Calculated properties

HSEsol run on (110)-oriented Ga2MoTi3 surface in #123, 6.8 Å thin film finished: density of states within about 0.2 eV of the Fermi level = 0.734 states/eV per atom
HSE06 run on PtS2 in Pbca, sheet, 4 layers finished: ionization potential = 5.81 eV
r2SCAN run on La2Ru5Si4 in #69 finished: lattice constant a = 5.920 Å, lattice constant b = 10.30 Å, lattice constant c = 12.68 Å
HSE06 run on LaAu3In4 in P4/mmm, neutral In interstitial, 32-atom cell, from the pure elements (remark: doubtful: it includes the strain energy of another functional's geometry) finished: defect formation energy = 1.34 eV
PBEsol run on (11-20)-oriented Ag6Cu surface in #148, 7.5 Å thin film (remark: doubtful) finished: density of states within about 0.2 eV of the Fermi level = 0.274 states/eV per atom
r2SCAN+SOC run on MgSn3 in #139, neutral vacant magnesium site (Va_Mg), Mg-rich environment, 32 atoms per supercell (remark: doubtful) finished: defect formation energy = 0.36 eV
HSE06 run on A15 Nb3Sn finished: density of states within about 0.4 eV of the Fermi level = 0.955 states/eV per atom
PBEsol run on Ca4Bi2Sb in I-42d, Cd substituting for Bi, 1 in 8 finished: substitution energy = 0.65 eV